| compound | symmetry | system | functional | remark | principal value of A(⁴⁷Ti) with the smallest magnitude [MHz] | ⁴⁷Ti hyperfine matrix eigenvalue with the second-largest absolute value [MHz] | principal titanium-47 hyperfine parameter of greatest magnitude [MHz] | core-polarization contribution to the ⁴⁷Ti isotropic hyperfine coupling [MHz] |
|---|---|---|---|---|---|---|---|---|
| monoclinic Ga2O3 | - | Ti incorporated on the Ga sublattice neighboring Li incorporated on the Ga sublattice (TiGa–LiGa), charge +2, spin 3/2, on the Ga site with 4 O at a mean 1.84 Å and the Ga site with 6 O at a mean 2.00 Å, about Cs symmetry, nucleus: Ti with 6 O at 1.88 to 2.13 Å, part of the defect, 3.65 Å from the atom with the most spin | HSE | transition-metal guests' couplings missed their lab check; the ground state is unsure | -0.05 | 0.07 | 0.09 | -0.02 |
| rutile TiO2 | P42/mnm | W on Ti's site, charge 0, spin 1, about Cs symmetry, nucleus: Ti with 6 O at 1.99 to 2.06 Å, with the most spin | HSE | hardly checked against measurements for such a metal; much of the isotropic part may be the PAW potential's error; the orbital term is left out, and may be large | 6.39 | 11.6 | 30.1 | 25.1 |
| monoclinic O2Zr | - | Ti incorporated on the Zr sublattice neighboring F incorporated on the O sublattice (TiZr–FO), charge -1, spin 1, on the O site with 3 Zr at a mean 2.09 Å, about C1 symmetry, nucleus: Ti with 6 O at 2.14 to 2.29 Å and 1 F at 2.20 Å, part of the defect and with the most spin | HSE | transition-metal guests' couplings missed their lab check; much of the isotropic part may be the PAW potential's error; the orbital term is left out, and may be large | 35.6 | 41.7 | 44.6 | 49.5 |